First-principles data

MgCd3S4 [P-43m, #215] was studied in r2SCAN meta-GGA, where its V/N equals 24.7 Å^3/atom.

A (1 0 1) slab of Ba4AsP [P4/mmm, #123] (17.6 Å thin film) was studied in WC (remark: doubtful: it includes the strain energy of another functional's geometry), where its surface energy per unit area equals 0.38 J/m².

Within r2SCAN meta-GGA, a neutral Ga vacancy (5-fold site) in La2Pt4NiGa3 [P-4m2] (30-atom cell) is found to have an average outward breathing displacement of the defect's nearest neighbours of -0.016 Å and a maximum host-atom displacement Δr_max of 0.443 Å.

Within DFT (PBEsol), a (1 0 0) slab of MgLaGa2Al [I-4m2, #119] (4.3 Å thin film) is found to have a surface energy per unit area of 1.12 J/m².

CrNi5 [P-62m, #189] was studied in r2SCAN meta-GGA, where its net magnetization equals 0.92 μB/atom.

Vanadium-site cadmium (Cd_V) (12-fold site) in V3B2 [P4/mbm, #127] (sublattice concentration 1/18) was studied in r²SCAN+SOC, where its energy of substitution equals 3.22 eV.

A neutral Cu-on-Y antisite in MgYCu4 [F-43m] (24-atom cell) was studied in rMS-RPBEl, where its average DOS within approximately ±0.4 eV of the Fermi level equals 0.464 states/eV per atom.

Phosphorus-site oxygen (O_P) in LaNiP [P63/mmc, #194] (sublattice concentration 1/12) was studied in BEEF-vdW, where its average DOS within approximately ±0.4 eV of the Fermi level equals 0.507 states/eV per atom.

Within DFT (PBEsol), a (1 0 0) slab of Sc3Se2S [Immm, #71] (7.5 Å thin film) is found to have an average DOS within approximately ±0.2 eV of the Fermi level of 0.631 states/eV per atom.

Tellurium-site phosphorus (P_Te) (next to 3 Ti) in TiMnTe4 [P-3m1, #164] (sublattice concentration 1/16) was studied in HSE06 hybrid DFT, where its average DOS within approximately ±0.4 eV of the Fermi level equals 0.281 states/eV per atom, its spin polarization near the Fermi level equals 51.60 %, its M_tot per cell equals 11.72 μB and its maximum spin magnetic moment on a single atom equals 4.019 μB.

Within DFT (PBEsol), calcium fluoride (CaF2) [Pnma, #62] is found to have a conduction-band effective mass of 0.54 m_0.

Within r2SCAN meta-GGA, SnGe2 [I-4m2, #119] is found to have a lattice parameter along the a axis of 4.227 Å, a length of lattice vector c of 17.98 Å, a mass per unit volume of 5.457 g/cm³, a mean nearest-neighbour (NN) spacing of 2.572 Å and a minimum interatomic distance excluding H atoms of 2.516 Å.

A (1 1 0) slab of HfAlC2 [P4/mmm, #123] (9.0 Å thin film) was studied in optB88-vdW (remark: doubtful), where its average DOS within approximately ±0.2 eV of the Fermi level equals 0.573 states/eV per atom.

A (1 0 0) slab of BaMg2O3 [Immm, #71] (5.3 Å thin film) was studied in HISS (remark: doubtful: it includes the strain energy of another functional's geometry), where its surface energy per unit area equals 1.46 J/m².

Within PET-MAD-S 1.6 (machine-learned potential), Cd substituting for Sn in Pd5SnGe [P4/mmm] (1 in 4) is found to have an energy of substitution of 0.48 eV.

TaNbVN3 [P3m1, #156] was studied in HLE17, where its power reflection coefficient at 589 nm equals 44.59 %, its refractive index at 589 nm equals 3.933, its extinction coefficient at 589 nm equals 2.014, its refractive index at 193 nm equals 2.032 and its extinction coefficient at 193 nm equals 2.663.

Within DFT (PBEsol), a neutral Au-on-Ni antisite in ScNi2Au [P4/mmm] (32-atom cell) is found to have an average DOS within approximately ±0.4 eV of the Fermi level of 0.450 states/eV per atom.

Tantalum-site strontium (Sr_Ta) in hexagonal ditantalum nitride [P-31m, #162] (sublattice concentration 1/18) was studied in DFT-LDA (remark: doubtful: it includes the strain energy of another functional's geometry), where its energy of substitution equals 3.33 eV.

The (110) surface of Ca2Ag [Pnma] (7.1 Å film) was studied in DFT (PBEsol), where its work function φ equals 3.03 eV.

Within r2SCAN meta-GGA, a neutral vacant manganese site (Va_Mn) in YCuMnGe2 [I-4m2, #119] (cell size N_atoms = 25) is found to have an average outward breathing displacement of the defect's nearest neighbours of -0.159 Å and a maximum host-atom displacement Δr_max of 0.160 Å.

Within HSE06 hybrid DFT, cobalt-site zirconium (Zr_Co) in fct CoPt (sublattice concentration 1/16) (remark: doubtful: it includes the strain energy of another functional's geometry) is found to have an energy of substitution of -2.99 eV.

Ca4CuGa [I422, #97] was studied in r2SCAN meta-GGA, where its average DOS within approximately ±0.4 eV of the Fermi level equals 0.821 states/eV per atom.

Sc8Se3S3 [C2/m, #12] was studied in DFT-LDA, where its calculated band gap equals 0.00 eV.

Within DFT (PBEsol), the (11-20) surface of Mg3N2 [R-3c] (10.8 Å film) is found to have a VBM depth below vacuum of 3.00 eV.